DFT results

* tetragonal Nb₂Rh₂TlSb (space group I4̄2d): HSE06 formation energy -0.5 eV per atom
* Zr3TaSi4C8 (space group P1): TM (remark: doubtful: it includes the strain energy of another functional's geometry) formation energy -0.1 eV per atom
* tetragonal YZr₂Au₃ (space group P4/mmm): optB88-vdW formation energy -0.6 eV per atom
* tetragonal TaMoCo₅Ni (space group P4/mmm): LDA (remark: doubtful: it includes the strain energy of another functional's geometry) formation energy -0.2 eV per atom
* trigonal InGa₂TeSe₂ (space group P3m1): r2SCAN+D3(BJ) formation energy -0.6 eV per atom
* tetragonal Y₂Zn₂In (space group P4/mbm): r2SCAN (remark: doubtful: it includes the strain energy of another functional's geometry) formation energy -0.5 eV per atom
* trigonal Zr₃TiPd₁₂ (space group P3̄m1): r2SCAN formation energy -0.8 eV per atom
* rhombohedral Pt₂Cu₂Ga (space group R3̄m): r2SCAN formation energy -0.1 eV per atom
* monoclinic Rb₂LiI₃Br₆ (space group C2/m): rSCAN (remark: doubtful: it includes the strain energy of another functional's geometry) formation energy -1.1 eV per atom
* hexagonal Fe₂Pt₇ (space group P6̄2m): PBEsol formation energy -0.1 eV per atom
* tetragonal Ba₂Ag₄Sn₃As (space group P4̄m2): PBEsol formation energy -0.4 eV per atom
* trigonal MgCdBe₂Se₄ (space group P3m1): r2SCAN+D3(BJ) formation energy -0.9 eV per atom
* Pb4Bi4Se5Te5 (space group Pm): rev-vdW-DF2 formation energy -0.4 eV per atom
* rhombohedral SrBi₂S₄ (space group R3m): MACE-MPA-0+D3(BJ) (machine-learned potential) formation energy -0.8 eV per atom
* RhCu4Al5 (space group C2/m): SCAN+rVV10 (remark: doubtful: it includes the strain energy of another functional's geometry) formation energy -0.5 eV per atom
* monoclinic TaNbAsBi (space group Cm): LAK (remark: doubtful: it includes the strain energy of another functional's geometry) formation energy 0.0 eV per atom
* hexagonal RbIrS₂ (space group P6₃/mmc): PET-OMat-S (machine-learned potential) formation energy -0.7 eV per atom
* tetragonal Co₄AuSn₅ (space group P4/mmm): r2SCAN (remark: doubtful: it includes the strain energy of another functional's geometry) formation energy 0.3 eV per atom
* rhombohedral ZnGeSe₃ (space group R3̄): HSE06 formation energy -0.3 eV per atom
* tetragonal V₅Al₄ (space group I4/mmm): MACE-MPA-0 (machine-learned potential) formation energy -0.1 eV per atom
* Pt6HfGe4 (space group P-6m2): r2SCAN formation energy -0.5 eV per atom
* tetragonal HfSnO₄ (space group P4̄m2): r2SCAN formation energy -2.8 eV per atom
* tetragonal Mg₄Sc₅Ni (space group P4/mmm): LDA formation energy -0.1 eV per atom
* rhombohedral Pb₂Zn₅S₅Se₂ (space group R3m): SG4 (remark: doubtful: it includes the strain energy of another functional's geometry) formation energy -0.5 eV per atom
* tetragonal MgHfN₂ (space group I4₁/amd): AM05 (remark: doubtful: it includes the strain energy of another functional's geometry) formation energy -1.5 eV per atom
* monoclinic MgCd₇O₈ (space group Cm): r2SCAN formation energy -1.4 eV per atom
* orthorhombic Al₅Sb₃Se₃ (space group Pmm2): SevenNet-l3i5 (machine-learned potential) formation energy -0.4 eV per atom
* tetragonal W₃S₂ (space group I4/mmm): LDA formation energy -0.2 eV per atom
* tetragonal MgCdCu₂Te₄ (space group I4̄m2): MACE-MPA-0 (machine-learned potential) formation energy -0.2 eV per atom
* rhombohedral Mg₂Pb₅S₅Se₂ (space group R3m): PET-OMAD-S (machine-learned potential) formation energy -0.8 eV per atom
* tetragonal Rh₆CuNiGa₈ (space group I4/mmm): PBEsol formation energy -0.6 eV per atom
* tetragonal AgGaSe₂ (space group P4₂/m): SevenNet-0 (machine-learned potential) formation energy -0.4 eV per atom; vs observed: AgGaSe2 (I-42d): formation enthalpy = -239.4 kJ/mol (298 K, EMF)